Computed values

harmonic transition-state theory on rev-vdW-DF2 predicts that the dissociation of adsorbed Ta(HCl)(NH2)Cl to adsorbed Ta(NH2)Cl and HCl on N-terminated ε-TaN(10-11) (remark: this method missed its lab check on barriers; a reactant or product has no intact minimum; further bonds break past the saddle) has a log10 of the forward rate constant in s⁻¹ (200 °C) of 7.0, a log10 of the forward rate constant in s⁻¹ (300 °C) of 8.0 and a log10 of the forward rate constant in s⁻¹ (400 °C) of 8.7.
harmonic transition-state theory on rev-vdW-DF2 gives Si(CH3)2* dissociation into SiCH3* and CH3* on Ni(111) (remark: this method missed its lab check on barriers) a log10 of the forward rate constant in s⁻¹ (200 °C) of 7.4, a log10 of the forward rate constant in s⁻¹ (300 °C) of 8.2, a log10 of the forward rate constant in s⁻¹ (400 °C) of 8.9 and a log10 of the backward rate constant in s⁻¹ (300 °C, per site at unit coverages) of 6.8.